First-principles data

- the gas-phase reaction (CH3)3CNH2 → CH3C(CH2)CH3 + NH3: optB88-vdW//PBE0-D3(BJ) (remark: the same calculation in ωB97M-V missed its lab check on main-group barriers) one-step enthalpy of activation, 298 K 267.4 kJ mol⁻¹
- amorphous InGaZnO4 of low density (5.24 g/cm³), Ga atom (neighbours O at 1.83, 1.85 and 1.94 Å; H at 1.59 Å; nearest metal Ga at 3.02 Å; 1.59 Å from the defect) at an O vacancy holding one H (charge +1; as H on metal; the missing O was bonded to 2 Ga and 1 Zn; nearest metals Ga at 1.8 Å, Zn at 2.0 Å, Ga at 2.7 Å, Zn at 3.1 Å and Zn at 3.6 Å): LAK on r²SCAN geometries (remark: such values missed their lab check; a learned potential made the glass) ⁷¹Ga quadrupolar coupling constant C_Q 16.6 MHz, electric-field-gradient (EFG) asymmetry η 0.83
- amorphous In-Ga-Zn oxide (In:Ga:Zn = 10:1:1), O atom (bonded to 3 In; 3.80 Å from the defect) at interstitial H (charge +1; as a hydroxyl; nearest metals In at 2.5 Å, In at 2.6 Å, In at 2.8 Å, In at 2.9 Å and In at 2.9 Å): r2SCAN meta-GGA (remark: such values missed their lab check; a learned potential made the glass; the structure isn't a minimum in HSE06; includes a lasting rearrangement of the glass) C_Q(¹⁷O) -3.91 MHz, electric-field-gradient (EFG) asymmetry η 0.85
- substitutional Ni on the Al site at the Σ3 (112)[11̄0] symmetric tilt grain boundary of CsCl-type NiAl, most stable site, one antisite atom per 0.80 nm²: r2SCAN meta-GGA nearest-neighbour Ni-Al distance of the antisite atom 2.37 angstrom, distance from the Ni antisite atom to the nearest other Ni atom 2.47 angstrom, AIM charge of the Ni antisite -0.54 e, Voronoi volume of the Ni antisite 11.9 Å3
- isolated neutral Zr–Tc atom pair, lowest electronic state found, relative to the separate atoms: scalar-relativistic ωB97M-V (remark: not checked against measurements) interaction energy ΔE_int at 0.3 Å 10331.7 eV, interaction energy ΔE_int at 0.35 Å 7001.3 eV, interaction energy ΔE_int at 0.4 Å 4985.1 eV, interaction energy ΔE_int at 0.45 Å 3499.2 eV, interaction energy ΔE_int at 0.5 Å 2510.5 eV, interaction energy ΔE_int at 0.6 Å 1404.2 eV
- gaseous FeCp(OH)⁻, anion of: (cyclopentadienyl)(hydroxo)iron: ωB97M-V//ωB97X-D3(BJ) ground state multiplicity M 4
- the aqueous cleavage of the Si-H bond of Si(SiH3)3-H (a cluster model of silicon) by H2F3⁻, 3 further explicit waters, etchant at 1 mol/L, associative path: LC-ωPBE-D3(BJ)/SMD//B3LYP-D4 (remark: this method missed its lab check) ΔG_RC relative to isolated reactants (T = 25 °C) 32.6 kJ mol⁻¹, free energy of TS1 with respect to the isolated reactants at 25 °C (Si–F formation with 3 H transfers) 88.0 kJ mol⁻¹, ΔG_IM relative to the sum of the isolated reactants (adduct intermediate, T = 25 °C) 77.6 kJ mol⁻¹, free energy of the second transition state (Si–H bond breaking and hydrogen transfer) with respect to the isolated reactants at 25 °C 91.7 kJ mol⁻¹, relative Gibbs energy of the post-reaction complex (25 °C, separated reactants as zero) -12.4 kJ mol⁻¹
- gas-phase reaction W(CO)5(N2) → W(CO)5 + N2: a collision-limit estimate on PBE0-D3(BJ) (remark: not checked against measurements) log10 of the upper limit to the high-pressure-limit rate constant (s⁻¹) at 200 °C 6.1, log10 of the upper limit to the high-pressure-limit rate constant (s⁻¹) at 300 °C 8.1, log10 of the upper limit to the high-pressure-limit rate constant (s⁻¹) at 400 °C 9.5
- cubic scandium oxide (Ia3̄), arsenic replacing scandium, on the 8a site with 6 O neighbours at a mean 2.12 Å: HSE06 hybrid DFT As–O nearest-neighbour bond length for charge +2 1.86 angstrom, As displacement from the ideal lattice site, charge state +2 0.00 angstrom, As–O nearest-neighbour bond length for charge 0 1.88 angstrom, As displacement from the ideal lattice site, charge state 0 0.26 angstrom
- interstitial O in amorphous In-Ga-Zn oxide (In:Ga:Zn = 1:3:6), at a site where it rests at charge 0 as a peroxide ion, with O bonded to Ga at 1.93 Å, Ga at 1.95 Å, and O bonded to Zn at 1.97 Å, Zn at 2.05 Å: r2SCAN meta-GGA (remark: a learned potential made the glass; not checked against measurements, and a related check on crystals missed; one site in one model) (0/2-) transition level above the valence band 0.67 eV
- monoclinic ZrO2 (P21/c), interstitial Cu: DD-RSH-CAM (remark: a lower state may be missing; less sure for a partly filled d or f shell; this method missed its lab check) (3+/2+) triple donor level above the valence band 0.73 eV, (3+/2+) triple donor level below the conduction band 5.56 eV, (2+/+) double donor level above the valence band 3.89 eV, (2+/+) double donor level below the conduction band 2.40 eV, (+/-) transition level above the valence band 5.40 eV, (+/-) transition level below the conduction band 0.89 eV
- the gas-phase dissociative ionization e⁻ + AlHMeCl → AlMeCl⁺ + H + 2 e⁻: r²SCAN-D4//ωB97X-D3(BJ) (remark: not checked against measurements) 0 K thermochemical threshold energy 10.46 eV